Simulation summary

Calculations on Ag2In2GeO6 in C2/m with MACE-MPA-0 (machine-learned potential) yield a bulk modulus of 82 GPa.
With PET-OMAD-S (machine-learned potential), we obtain for ordered Cd0.4Zn0.6S0.2Te0.8 in R3m a bulk modulus of 46 GPa.
Calculations on Ag4Al7 in C2/m with SevenNet-l3i5 (machine-learned potential) yield a bulk modulus of 83 GPa.
Calculations on Ta5W4Pt in P4/mmm with EAM (force field) yield a bulk modulus of 228 GPa.
With DFT-PBEsol, we obtain for CoNi3Al3 in Imm2 a bulk modulus of 167 GPa.
With DFT-PBEsol, we obtain for Y2ScHf3Ir6 in Immm a bulk modulus of 181 GPa.
With SevenNet-0 (machine-learned potential), we obtain for CaScSb in I4/mmm a bulk modulus of 45 GPa.
With DFT-PBEsol, we obtain for TlHgInBrCl5 in P1 a bulk modulus of 18 GPa.
Calculations on YScGa2O6 in P-3 with MACE-MPA-0 (machine-learned potential) yield a bulk modulus of 164 GPa.
With PET-MAD-S 1.6 (machine-learned potential), we obtain for RbLiH2Br3Cl in P1 a bulk modulus of 12 GPa.
Calculations on ordered In0.25Ga0.75As in Pm-3m with MACE-MPA-0 (machine-learned potential) yield a bulk modulus of 69 GPa.
With DFT-PBEsol, we obtain for Y2ZrZn3 in P-3m1 a bulk modulus of 79 GPa.
Calculations on SrCaLa2Ag2Te6 in Pm with DFT-r2SCAN yield a bulk modulus of 38 GPa.
With BEEF-vdW, we obtain for AgIn2SbTe2 in I-4m2 a bulk modulus of 33 GPa.
Calculations on BaCaY4O8 in F-43m with SevenNet-0 (machine-learned potential) yield a bulk modulus of 103 GPa.
Calculations on BaPt2Al2 in P4/nmm with MACE-MPA-0 (machine-learned potential) yield a bulk modulus of 77 GPa.
Calculations on MnFe2PtNi2 in Pm with DFT-PBEsol yield a bulk modulus of 182 GPa.
With PET-OMAD-S (machine-learned potential), we obtain for Ga3Al3Sb2PAs3 in Cm a bulk modulus of 62 GPa.
With PET-OMAD-S (machine-learned potential), we obtain for Ta3Al2 in P4/mbm a bulk modulus of 170 GPa.
Calculations on BaSrCa4P2Sb2 in I4mm with AM05 yield a bulk modulus of 27 GPa.
Calculations on strontium zinc oxide in P3121 with DFT-r2SCAN yield a bulk modulus of 103 GPa.
With DFT-r2SCAN, we obtain for MnRe5Cd2Ge4 in Cmmm (remark: not the ground state) a bulk modulus of 166 GPa.
With DFT-PBEsol, we obtain for Li2CdSiTe4 in I-42m a bulk modulus of 30 GPa.
With DFT-PBEsol, we obtain for Pt7SnSb2 in I4/mmm a bulk modulus of 194 GPa.